DFT results

Crystal  Symmetry  Case  Theory  Remark  Result
W  Im-3m  large monolayer island on the (110) surface, unreconstructed, Wulff shape at 0 K from the step along [1-10], the step along [1-11] and the step along [001]  r2SCAN+rVV10 on rescaled PBEsol geometries  this method missed its lab check  ratio of maximum to minimum island width 1.47; island perimeter fraction of [1-10]-oriented steps 6 %; island perimeter fraction of [1-11]-oriented steps 84 %; island perimeter fraction of [001]-oriented steps 10 %
Rh  Fm-3m  large monolayer island on the (111) surface, unreconstructed, Wulff shape at 0 K from the A step (close-packed, with a square microfacet), the B step (close-packed, with a triangular microfacet) and the open step along [11-2]  GGA-PBEsol  the same calculation in r2SCAN+rVV10 missed its lab check  ratio of maximum to minimum island width 1.15; A-step share of the island perimeter 43 %; total B-step length normalized to the island perimeter 56 %; proportion of the island's total edge length formed by [11-2]-oriented open steps 0.0 %